DFT results

| Crystal | Symmetry | System | Method | Remark | Result |
|---|---|---|---|---|---|
| W(110) (clean surface) | - | MoOCl4 adsorbed on a full inhibitor layer of (dimethylamino)trimethylsilane (bound by SiMe3(NMe2) → SiC5H14N* + ½ H2; 2.0 per nm²), less one molecule per cell,, 1.48 nm² cell | rev-vdW-DF2//r2SCAN+rVV10 | not checked against measurements | molecular E_ads, negative for exothermic adsorption -5.37 eV |
| vanadium–arsenic neutral-atom pair in isolation | - | lowest electronic state found, relative to the separate atoms | scalar-relativistic ωB97M-V | not checked against measurements | V(r = 2 Å) -1.467 eV |
| pyridine adsorbed on Si(111), with one H on each top Si atom | - | coverage 0.87 per nm², intact | r2SCAN+rVV10 | not checked against measurements | adsorption energy, defined as E(adsorbate/surface) − E(surface) − E(free adsorbate) -0.30 eV |
| InGaZnO4 | P2/m | Ga on Zn's site next to a vacancy of In, with its cations ordered, in its lowest form at each charge | DD-r2SCAN | the supercell may bias an open shell's anisotropy; not checked against measurements | P_min (q = -1, E_F at VBM), lowest principal value of the elastic dipole tensor P_ij (P > 0 for expansion) -4.7 eV; elastic dipole P_mid (intermediate eigenvalue, positive for outward expansion of the crystal), charge -1, E_F = VBM -0.7 eV; elastic dipole tensor, max. principal value (q = -1, E_F at VBM, > 0 for expansion) 2.5 eV |
| Mo(110)-(2×1)-O (θ = 1/2, 3-fold hollow sites) | - | C atom (bonded to 3 H and Al; one of 2 alike) of intact adsorbed AlMe2Cl, coverage 0.89 per nm² | r2SCAN on r2SCAN+rVV10 geometries | at best metastable, as a reacted form is lower | Bader effective charge of carbon in the ground state -0.75 e; C Bader charge (core-hole state, incl. hole charge) -1.39 e; number of electrons gained by the adsorbate on core-hole formation from Bader analysis, which overestimates the charge transfer 0.24 |
| (0001) face of beta-Si3N4 carrying 6.0 NH2 and 6.0 NH groups per square nanometer | - | etch step (*N)ZrF3 + HF(g) → *NH + ZrF4(g) (HF breaking the last Zr-N back bond; once the site has reacted with 2 HF; Zr in place of the reacting Si atom; the site also has a dative bond to *NH2), 1.50 nm² cell | RPBE//r2SCAN+rVV10 | not checked against measurements | reaction energy from separated reactants to separated products -0.70 eV; energy of reaction from infinitely separated reactants to surface-bound products prior to desorption -1.05 eV; E_des of the gaseous product 0.34 eV |
| alpha-GaN | - | O in an interstitial position, neutral, 1e20 defects/cm³ | HSE06 (partly with r2SCAN force constants) + T-matrix and Boltzmann transport | the same calculation in r2SCAN missed its lab check | ⟨τ_ph-def⁻¹⟩ at 1 THz (IFC perturbation only) 0.78 ns⁻¹; ⟨τ_ph-def⁻¹⟩ at 1.5 THz (IFC perturbation only) 5.7 ns⁻¹; ⟨τ_ph-def⁻¹⟩ at 2 THz (IFC perturbation only) 33 ns⁻¹; ⟨τ_ph-def⁻¹⟩ at 3 THz (IFC perturbation only) 94 ns⁻¹; ⟨τ_ph-def⁻¹⟩ at 4 THz (IFC perturbation only) 50 ns⁻¹; ⟨τ_ph-def⁻¹⟩ at 6 THz (IFC perturbation only) 33 ns⁻¹ |
| Br in place of one Si atom in the top plane of the Si-terminated tetragonal WSi2(112) surface | - | Br relaxes off the site | rev-vdW-DF2 | this method missed its lab check on pure metals | substitution energy ΔE_sub (Br source: HBr gas minus 0.5 H2, Si sink: solid Si) -0.73 eV; impurity segregation energy, E(this site) − E(same site type 4.4 Å deep) -4.59 eV |